First-principles data

[r2SCAN] cubic VTaK2O6 (space group Fm-3m) (remark: doubtful): mean electron mass = 0.47 electron masses
[PBE] monoclinic GeHf5N8 (space group Pm): calculated band gap = 1.26 eV